Computed values

orthorhombic ordered ScIn1.5Al0.5 (space group Cmmm) by r2SCAN meta-GGA -> size of the Al NMR quadrupolar coupling CQ 9.09 MHz, highest nuclear quadrupole resonance frequency of aluminum 2.50 MHz